Relaxed structures from a DFT study of interstitial Li at the Ga core of the perfect 60° dislocation in GaP (F-43m)

They can include metastable forms and reference structures, such as a clean host or a free molecule. Learned potentials proposed many of the starting structures, and made any amorphous part.

The defect in the dipole's cell (Ga288LiP288, charge -1), relaxed in r2SCAN:
577
Lattice="18.2202 -18.9769 -0.8794 21.7806 18.9769 0.4988 0 0 15.4207" pbc="T T T"
P 23.856 -0.395 -0.202
P 22.11 -3.56 0.006
Ga 17.61 -2.765 -0.011
P 20.059 -6.72 0.146
Ga 22.274 -5.928 0.132
P 15.463 -3.608 0.069
Ga 24.311 -2.727 0.055
P 19.857 -16.204 0.182
Ga 15.496 -15.421 0.237
Ga 22.143 -15.41 0.186
P 22.298 -13.036 0.215
Ga 17.858 -12.251 0.242
Ga 24.569 -12.277 0.235
P 17.9 -9.888 0.245
P 24.619 -9.877 0.215
Ga 20.114 -9.088 0.204
P 26.884 -6.645 0.199
Ga 15.627 -5.956 0.203
P 29.185 -3.28 0.187
P 15.645 -13.06 0.3
Ga 26.873 -9.072 0.258
Ga 29.14 -5.74 0.255
P 10.66 -0.662 0.266
Ga 13.517 -9.127 0.359
P 13.464 -6.797 0.36
Ga 11.183 -2.932 0.385
Ga 31.663 -2.613 0.45
P 11.322 -9.905 0.483
Ga 9.104 -6.137 0.589
P 38.921 -0.418 0.597
P 32.276 -0.3 0.627
Ga 34.585 0.424 0.624
P 6.882 -6.791 0.697
P 9.095 -3.847 0.707
Ga 4.987 -2.747 0.841
P 35.055 2.761 0.796
Ga 33.109 6.756 0.924
P 5.529 -0.427 1.032
Ga 7.872 0.298 1.043
Ga 1.192 0.426 0.991
Ga 30.898 3.788 0.978
P 30.888 6.091 1.033
P 8.49 2.633 1.107
Ga 28.666 9.869 1.133
P 28.738 3.008 1.212
Ga 10.908 3.318 1.233
P 10.879 5.777 1.214
P 13.133 9.088 1.234
P 26.46 9.123 1.243
P 24.337 5.946 1.335
Ga 13.125 6.661 1.285
Ga 26.506 6.792 1.252
P 19.872 9.08 1.336
Ga 15.393 9.876 1.299
Ga 22.09 9.886 1.317
P 22.148 12.248 1.336
P 15.46 12.266 1.294
Ga 17.733 13.037 1.341
Ga 24.361 13.076 1.302
P 15.617 2.73 1.418
Ga 24.482 3.594 1.416
P 17.691 5.916 1.367
Ga 19.91 6.713 1.37
P 17.938 15.403 1.389
P 24.538 15.431 1.372
Ga 20.221 16.217 1.405
P 13.857 -0.512 1.498
P 22.322 2.757 1.481
Ga 17.833 3.545 1.452
Ga 16.003 0.371 1.599
P 20.529 -0.415 1.691
P 27.175 -0.329 1.735
Ga 22.703 0.412 1.695
P 18.751 -3.57 1.937
Ga 20.935 -2.762 1.908
P 25.577 -3.503 1.987
Ga 14.34 -2.812 1.977
Ga 27.841 -2.632 2.044
Ga 29.106 0.854 1.995
P 16.548 -16.227 2.148
Ga 18.788 -15.404 2.119
Ga 21.19 -12.244 2.144
P 21.239 -9.871 2.133
Ga 23.478 -9.086 2.133
P 16.738 -6.743 2.13
P 23.444 -6.703 2.07
Ga 18.926 -5.93 2.066
Ga 25.678 -5.885 2.1
P 18.951 -13.039 2.161
Ga 14.587 -12.248 2.244
P 27.997 -9.911 2.2
Ga 16.8 -9.097 2.178
P 30.268 -6.608 2.21
P 14.607 -9.906 2.272
Ga 12.365 -6.037 2.305
Ga 32.567 -5.888 2.333
P 12.252 -3.717 2.291
Ga 10.22 -9.17 2.435
P 32.745 -3.512 2.368
Ga 35.092 -2.75 2.442
P 10.197 -6.862 2.49
P 35.644 -0.423 2.516
Ga 37.908 0.403 2.534
Ga 5.844 -5.968 2.646
Ga 31.41 0.671 2.623
P 5.933 -3.629 2.744
Ga 8.144 -2.971 2.673
Ga 34.085 3.632 2.753
P 34.166 5.963 2.833
P 2.22 -0.392 2.918
P 31.887 2.953 2.883
P 8.764 -0.703 2.996
Ga 4.507 0.414 2.955
P 5.014 2.755 2.991
Ga 7.363 3.476 3.028
P 7.465 5.876 3.049
Ga 29.797 6.815 2.994
P 29.769 9.13 3.038
Ga 9.748 6.63 3.121
Ga 12.008 9.934 3.14
P 12.169 2.613 3.199
Ga 27.697 3.71 3.233
P 14.3 5.891 3.237
P 27.61 6.039 3.164
P 16.519 9.08 3.239
P 23.183 9.092 3.237
Ga 25.374 9.923 3.171
P 25.41 12.263 3.211
Ga 12.616 0.241 3.316
P 25.585 2.793 3.347
Ga 14.404 3.498 3.305
P 21.034 5.924 3.302
Ga 16.541 6.698 3.28
Ga 23.23 6.734 3.262
Ga 18.761 9.869 3.261
P 18.828 12.239 3.269
Ga 21.069 13.045 3.271
P 21.272 15.408 3.326
Ga 23.516 16.247 3.313
P 18.998 2.753 3.402
Ga 21.19 3.563 3.389
P 17.183 -0.425 3.57
Ga 19.356 0.398 3.573
P 23.867 -0.401 3.656
Ga 26.026 0.469 3.653
Ga 17.607 -2.765 3.841
P 15.461 -3.608 3.923
P 22.116 -3.559 3.859
Ga 24.331 -2.742 3.872
P 19.86 -16.204 4.039
Ga 22.144 -15.41 4.042
P 20.06 -6.721 3.999
P 26.881 -6.639 4.045
Ga 22.274 -5.926 3.98
P 29.183 -3.279 4.026
Ga 15.503 -15.421 4.092
P 22.299 -13.036 4.071
Ga 17.86 -12.251 4.097
Ga 24.57 -12.275 4.09
P 17.901 -9.888 4.099
P 24.62 -9.876 4.068
Ga 20.114 -9.087 4.058
Ga 26.873 -9.063 4.107
Ga 15.625 -5.957 4.057
Ga 29.137 -5.731 4.106
P 10.661 -0.66 4.121
P 15.649 -13.06 4.155
Ga 13.514 -9.13 4.215
P 13.462 -6.799 4.215
Ga 11.183 -2.93 4.239
P 11.32 -9.91 4.339
Ga 31.674 -2.638 4.286
Ga 9.104 -6.134 4.443
P 32.402 -0.364 4.423
P 6.882 -6.784 4.549
P 38.925 -0.417 4.464
Ga 34.658 0.408 4.458
P 9.095 -3.844 4.561
Ga 4.986 -2.747 4.696
P 35.07 2.755 4.653
Ga 33.099 6.748 4.786
P 5.525 -0.427 4.887
Ga 7.87 0.298 4.898
Ga 1.193 0.426 4.853
Ga 30.859 3.764 4.866
P 30.88 6.074 4.896
P 8.489 2.633 4.962
Ga 28.664 9.877 4.984
Ga 10.908 3.32 5.088
P 10.879 5.778 5.068
Ga 13.123 6.665 5.141
Ga 26.489 6.826 5.078
P 13.131 9.092 5.089
P 26.451 9.148 5.081
P 28.739 2.911 5.161
P 17.692 5.916 5.221
P 24.334 5.944 5.183
Ga 19.912 6.713 5.224
P 19.874 9.08 5.19
Ga 15.391 9.879 5.157
Ga 22.092 9.886 5.17
P 22.148 12.249 5.19
P 15.456 12.267 5.152
Ga 17.729 13.037 5.198
Ga 24.363 13.073 5.155
P 17.937 15.403 5.247
P 24.537 15.429 5.227
P 15.619 2.731 5.272
P 22.314 2.76 5.329
Ga 17.835 3.545 5.305
Ga 24.48 3.587 5.269
Ga 20.22 16.219 5.262
P 13.86 -0.51 5.353
P 20.509 -0.418 5.534
Ga 16.007 0.372 5.452
Ga 22.676 0.412 5.524
P 27.199 -0.324 5.609
P 18.746 -3.572 5.789
P 25.571 -3.51 5.832
Ga 14.342 -2.81 5.832
Ga 20.928 -2.763 5.751
P 23.438 -6.709 5.921
Ga 18.923 -5.932 5.917
Ga 25.67 -5.886 5.941
Ga 27.828 -2.61 5.869
P 16.548 -16.229 6.007
Ga 18.788 -15.406 5.976
P 18.951 -13.041 6.017
Ga 21.188 -12.246 5.999
P 21.237 -9.874 5.987
Ga 16.799 -9.097 6.031
Ga 23.475 -9.089 5.983
P 16.736 -6.744 5.985
Ga 14.588 -12.248 6.097
P 14.608 -9.906 6.127
P 27.998 -9.911 6.051
P 30.266 -6.601 6.065
P 12.253 -3.713 6.146
Ga 12.367 -6.033 6.159
Ga 32.565 -5.881 6.193
P 32.741 -3.506 6.23
Ga 10.222 -9.161 6.288
P 10.199 -6.855 6.344
Ga 35.087 -2.747 6.297
Ga 31.464 0.597 6.34
Ga 29.112 0.787 6.27
P 35.638 -0.422 6.395
Ga 37.9 0.401 6.403
Ga 5.844 -5.968 6.501
Ga 8.145 -2.97 6.529
P 5.933 -3.628 6.599
Ga 34.078 3.626 6.607
P 31.899 2.911 6.728
P 34.171 5.96 6.686
P 2.219 -0.393 6.779
Ga 4.507 0.414 6.813
P 5.014 2.755 6.848
Ga 29.785 6.835 6.839
P 8.764 -0.703 6.851
Ga 7.363 3.476 6.883
P 7.465 5.876 6.904
P 29.77 9.147 6.89
Ga 27.654 3.832 7.007
P 27.572 6.135 7.001
Ga 9.749 6.631 6.974
Ga 12.008 9.94 6.996
Ga 25.375 9.92 7.028
P 12.17 2.614 7.053
P 14.301 5.891 7.09
Ga 16.542 6.698 7.135
Ga 23.233 6.735 7.112
P 16.52 9.08 7.094
P 23.183 9.093 7.091
Ga 18.762 9.87 7.117
P 18.828 12.24 7.125
P 25.411 12.261 7.067
Ga 21.069 13.045 7.126
Ga 12.617 0.241 7.171
P 25.587 2.793 7.19
Ga 14.405 3.498 7.159
Ga 21.188 3.562 7.241
P 21.036 5.924 7.157
P 21.27 15.409 7.184
Ga 23.515 16.245 7.169
P 18.997 2.753 7.257
P 17.186 -0.423 7.427
Ga 19.359 0.398 7.428
Ga 25.953 0.433 7.447
P 23.793 -0.397 7.495
P 22.095 -3.569 7.711
Ga 17.609 -2.765 7.696
Ga 24.288 -2.726 7.666
Ga 22.264 -5.934 7.825
P 15.463 -3.607 7.779
P 19.858 -16.206 7.897
Ga 15.497 -15.424 7.948
Ga 22.143 -15.412 7.898
P 22.298 -13.037 7.926
Ga 24.569 -12.278 7.944
P 24.619 -9.878 7.921
Ga 20.111 -9.092 7.911
P 20.052 -6.726 7.853
P 26.886 -6.644 7.883
Ga 15.628 -5.954 7.913
P 29.191 -3.259 7.856
P 15.647 -13.063 8.009
Ga 17.857 -12.253 7.952
P 17.898 -9.891 7.954
Ga 26.873 -9.069 7.956
Ga 29.138 -5.713 7.958
P 10.661 -0.658 7.976
Ga 13.518 -9.124 8.069
P 13.465 -6.794 8.071
Ga 11.184 -2.928 8.095
Ga 31.686 -2.583 8.139
P 11.325 -9.898 8.192
Ga 9.105 -6.132 8.299
P 38.916 -0.418 8.333
P 32.344 -0.303 8.314
Ga 34.605 0.405 8.328
P 6.882 -6.782 8.406
P 9.096 -3.843 8.416
P 35.068 2.748 8.505
Ga 4.986 -2.747 8.551
Ga 33.107 6.763 8.631
P 5.526 -0.427 8.743
Ga 1.188 0.424 8.714
Ga 30.874 3.802 8.677
P 30.887 6.105 8.734
Ga 7.871 0.298 8.754
P 8.49 2.633 8.817
Ga 28.664 9.88 8.841
Ga 29.069 0.844 8.857
P 28.685 3.13 8.939
Ga 10.909 3.319 8.943
P 10.88 5.778 8.922
P 13.134 9.09 8.941
P 24.331 5.949 9.039
Ga 13.125 6.663 8.995
Ga 26.483 6.837 8.951
P 19.875 9.08 9.046
P 26.45 9.157 8.951
Ga 15.393 9.88 9.013
Ga 22.093 9.885 9.025
P 22.149 12.248 9.046
P 15.458 12.269 9.008
Ga 24.363 13.072 9.011
P 15.619 2.731 9.127
Ga 24.474 3.591 9.094
P 17.693 5.916 9.077
Ga 19.913 6.713 9.078
Ga 17.731 13.039 9.055
P 17.931 15.405 9.106
P 24.538 15.428 9.083
Ga 20.216 16.218 9.121
P 13.86 -0.511 9.208
P 22.31 2.762 9.187
Ga 17.835 3.545 9.161
Ga 16.007 0.372 9.309
P 20.506 -0.417 9.402
P 27.124 -0.27 9.43
Ga 22.67 0.415 9.392
P 18.745 -3.573 9.647
Ga 20.925 -2.76 9.609
Ga 27.833 -2.521 9.646
Ga 25.645 -5.917 9.749
P 25.55 -3.495 9.656
Ga 14.342 -2.81 9.688
Ga 18.785 -15.407 9.832
P 21.234 -9.876 9.842
Ga 23.472 -9.097 9.835
P 16.737 -6.746 9.841
P 23.421 -6.714 9.774
Ga 18.924 -5.933 9.774
P 16.544 -16.231 9.863
P 18.948 -13.042 9.873
Ga 14.579 -12.254 9.949
Ga 21.187 -12.249 9.854
P 28 -9.912 9.902
Ga 16.797 -9.1 9.887
P 30.277 -6.608 9.905
P 14.605 -9.91 9.981
Ga 12.367 -6.034 10.015
Ga 32.573 -5.875 10.05
P 12.253 -3.713 10.001
Ga 10.221 -9.162 10.142
P 32.732 -3.495 10.084
P 10.199 -6.855 10.2
Ga 35.082 -2.743 10.158
Ga 31.144 0.655 10.169
P 35.604 -0.414 10.263
Ga 37.878 0.402 10.269
Ga 5.845 -5.967 10.358
Ga 8.146 -2.97 10.384
Ga 34.051 3.613 10.441
P 5.934 -3.628 10.454
P 34.16 5.951 10.533
P 2.22 -0.395 10.636
P 31.86 2.904 10.553
P 8.766 -0.703 10.706
Ga 4.508 0.412 10.669
P 5.014 2.754 10.704
Ga 7.364 3.474 10.739
Ga 29.789 6.831 10.688
P 29.769 9.144 10.745
P 7.465 5.875 10.759
Ga 9.75 6.625 10.829
Ga 12.014 9.931 10.848
P 12.17 2.613 10.909
Ga 27.631 3.811 10.865
P 14.302 5.89 10.946
P 27.578 6.12 10.874
P 16.521 9.08 10.95
P 23.184 9.093 10.949
Ga 25.374 9.926 10.893
P 25.41 12.265 10.927
Ga 12.618 0.241 11.027
Ga 14.406 3.498 11.015
P 21.035 5.925 11.015
Ga 16.543 6.697 10.991
Ga 23.23 6.736 10.968
Ga 18.764 9.869 10.972
P 18.83 12.239 10.981
Ga 21.071 13.043 10.982
P 21.27 15.406 11.039
Ga 23.516 16.243 11.026
P 18.997 2.752 11.115
P 25.56 2.82 11.051
Ga 21.187 3.564 11.098
P 17.183 -0.425 11.286
Ga 19.354 0.398 11.291
Ga 25.986 0.494 11.297
P 23.835 -0.38 11.363
Li 26.838 -4.205 11.629
P 15.463 -3.608 11.635
P 22.1 -3.562 11.569
Ga 17.608 -2.765 11.554
Ga 24.289 -2.711 11.56
P 20.058 -6.722 11.711
Ga 22.271 -5.928 11.692
P 29.161 -3.265 11.722
P 19.857 -16.206 11.751
Ga 15.487 -15.423 11.798
Ga 22.142 -15.413 11.753
P 22.296 -13.038 11.782
Ga 17.855 -12.253 11.806
Ga 24.568 -12.283 11.8
P 17.899 -9.89 11.81
P 24.611 -9.881 11.779
Ga 20.112 -9.09 11.768
Ga 26.871 -9.117 11.817
P 26.875 -6.665 11.751
Ga 15.627 -5.956 11.768
Ga 29.189 -5.766 11.818
P 10.662 -0.659 11.832
P 15.642 -13.062 11.863
Ga 13.517 -9.127 11.923
P 13.464 -6.797 11.926
P 11.323 -9.904 12.046
Ga 11.184 -2.929 11.951
Ga 31.708 -2.579 12.008
P 32.193 -0.252 12.116
Ga 9.105 -6.133 12.154
P 38.914 -0.419 12.185
Ga 34.526 0.426 12.168
P 6.883 -6.784 12.262
P 9.096 -3.844 12.272
Ga 4.988 -2.748 12.407
P 35.046 2.758 12.351
Ga 30.9 3.794 12.508
Ga 33.109 6.757 12.482
P 5.53 -0.429 12.598
Ga 7.873 0.297 12.608
Ga 1.186 0.424 12.568
P 30.887 6.097 12.588
P 8.491 2.633 12.672
Ga 28.666 9.877 12.697
P 28.727 3.049 12.755
Ga 10.909 3.318 12.798
P 10.88 5.777 12.778
Ga 26.486 6.835 12.812
P 13.135 9.089 12.797
P 26.452 9.155 12.812
P 17.693 5.915 12.933
P 24.33 5.956 12.901
Ga 13.126 6.661 12.85
Ga 19.913 6.712 12.936
P 19.875 9.079 12.902
Ga 15.394 9.879 12.867
Ga 22.093 9.884 12.883
P 22.15 12.246 12.902
P 15.459 12.27 12.863
Ga 17.733 13.039 12.91
Ga 24.364 13.07 12.871
P 24.54 15.426 12.939
P 15.619 2.73 12.984
P 22.307 2.76 13.047
Ga 17.836 3.544 13.018
Ga 24.462 3.603 12.966
P 17.932 15.404 12.961
Ga 20.217 16.216 12.975
P 13.859 -0.511 13.065
Ga 16.006 0.371 13.167
P 20.515 -0.416 13.26
P 27.154 -0.317 13.287
Ga 22.681 0.415 13.252
P 18.749 -3.571 13.503
Ga 14.341 -2.811 13.544
Ga 20.931 -2.759 13.472
Ga 29.076 0.888 13.463
P 23.433 -6.707 13.636
Ga 18.926 -5.931 13.631
P 25.561 -3.489 13.576
Ga 27.872 -2.584 13.646
P 16.535 -16.229 13.713
Ga 18.78 -15.406 13.684
P 18.947 -13.041 13.727
Ga 21.186 -12.247 13.71
P 21.236 -9.873 13.698
Ga 16.799 -9.097 13.743
Ga 23.475 -9.092 13.701
P 16.738 -6.744 13.696
Ga 25.664 -5.908 13.693
Ga 14.586 -12.248 13.806
P 14.607 -9.906 13.837
P 27.999 -9.913 13.77
P 30.279 -6.611 13.785
Ga 12.367 -6.036 13.87
Ga 32.575 -5.875 13.903
P 12.253 -3.716 13.857
P 32.736 -3.489 13.947
Ga 10.222 -9.167 13.998
Ga 35.085 -2.74 14.011
P 10.198 -6.859 14.055
P 35.57 -0.405 14.091
Ga 37.862 0.404 14.108
Ga 5.844 -5.97 14.215
Ga 8.145 -2.972 14.24
Ga 31.366 0.678 14.153
P 5.934 -3.631 14.31
Ga 34.084 3.632 14.305
P 31.885 2.955 14.42
P 34.165 5.964 14.392
P 2.227 -0.395 14.485
Ga 4.512 0.413 14.521
Ga 29.8 6.823 14.547
P 8.764 -0.705 14.562
P 5.016 2.754 14.558
Ga 7.364 3.475 14.594
P 7.465 5.875 14.615
P 29.77 9.136 14.601
Ga 27.659 3.772 14.716
P 27.598 6.084 14.717
Ga 9.75 6.624 14.686
Ga 12.015 9.927 14.706
P 12.169 2.612 14.764
P 14.3 5.889 14.801
Ga 16.542 6.696 14.845
Ga 23.23 6.737 14.831
P 16.521 9.077 14.803
P 23.183 9.093 14.807
Ga 18.762 9.867 14.827
Ga 25.377 9.917 14.755
P 18.831 12.237 14.835
P 25.411 12.259 14.786
Ga 21.071 13.043 14.836
Ga 12.615 0.24 14.882
P 25.573 2.813 14.903
Ga 14.404 3.497 14.87
P 21.036 5.924 14.872
P 21.273 15.405 14.891
Ga 23.518 16.245 14.878
P 18.999 2.752 14.973
Ga 21.189 3.563 14.961
P 17.187 -0.424 15.141
Ga 19.361 0.398 15.15
Ga 25.999 0.493 15.184
